Q: What does PBEsol give for rhombohedral KBr3(10-10) (R-3m, #166) (10.7 Å thin film)?
A: The ionization potential is 5.93 eV.

Q: What does r2SCAN+rVV10 give for a sheet of Mg2Ga2S2Se3 (P-3m1) (1 layer)?
A: The ionization potential is 5.13 eV.

Task: estimate the GAM result for trigonal RaPbTeO6(11-20) (P312, #149) (11.0 Å thin film).
Answer: ionization potential 6.66 eV

Q: What does HSE12s give for monoclinic CsZnAs(010) (C2/m, #12) (6.3 Å thin film)?
A: The ionization potential is 3.92 eV.

Q: What does HSE06 give for a (100) film of Y2Ge3N4O3 (about 8 Å thick (on the ordered crystal's own axes), with Sb for the outermost N)?
A: The ionization potential is 4.42 eV.

Q: What does N12-SX give for hexagonal YH3O3(10-10) (P63/m, #176) (10.8 Å thin film)?
A: The ionization potential is 6.69 eV.

Q: What does r2SCAN give for tetragonal Sr2MgRhO6(100) (I4/m, #87) (5.5 Å thin film) (remark: not the ground state)?
A: The ionization potential is 5.60 eV.

Q: What does LDA give for monoclinic Al2Te3(010) (Cc, #9) (12.7 Å thin film)?
A: The ionization potential is 5.00 eV.